Calculated properties

At the HSE06+D3 level, ordered Ge$_{0.0625}$Si$_{0.9375}$C [P3m1, #156] shows a magnetic moment of 0.0 Bohr magnetons per atom.

At the HSE06 with spin-orbit coupling level, CaPb$_2$S$_3$ [C2/m, #12] shows a calculated bandgap of 1.6 eV.

According to DFT (r2SCAN), Zr$_2$Ta$_4$C$_5$ [C2/m, #12] has a magnetic moment of 0.0 Bohr magnetons per atom.

At the DFT (r2SCAN) level, K$_2$La$_4$O$_4$Te$_3$ [I4/mmm, #139] shows a calculated minimum direct energy gap of 2.48 eV.

At the DFT (r2SCAN) level, Rb$_2$TlBO$_3$ [P2$_1$3, #198] shows a magnetic moment of 0.0 Bohr magnetons per atom.

According to DFT (r2SCAN), CaMg$_2$Ni$_9$ [R$\bar{3}$m, #166] has a crystal density of 6.54 g/cm³, an energy above the lowest-energy combination of other phases of -2 meV per atom, an atomization energy per atom of 4.07 eV/atom and an electronic DOS g(E$_F$) of 0.75 per eV per atom.

According to hybrid DFT (HSE06), La$_7$Ti$_8$Sb$_8$O$_{45}$(TeO$_3$) [P1, #1] (remark: the magnetic order is undecided) has a highest magnetic moment on any atom of 0.65 μB and a saturation magnetic polarisation J$_s$ of 0.01 T.

According to DFT (r2SCAN), LaPd$_6$Sn [P4/mmm, #123] has a magnetic moment of 0.0 Bohr magnetons per atom.

According to DFT (r2SCAN), NaSr3Ir2Ta2O12 [R-3] has a volume of 12 A^3/atom.

At the r2SCAN+rVV10 level, K$_2$PaCl$_6$ [P2$_1$/c, #14] shows a G of 4 GPa and a Young's modulus of elasticity of 12 GPa.

At the HISS level, Lu$_2$Zn$_4$HfO$_4$S$_5$ [C222, #21] shows a calculated E$_g$ (HISS) of 4.18 eV and a calculated HISS minimum direct gap minus fundamental gap of 0.00 eV.

According to DFT (r2SCAN), Nb2AuC [Cmcm] has a G of 82 GPa and a Young's modulus of elasticity of 218 GPa.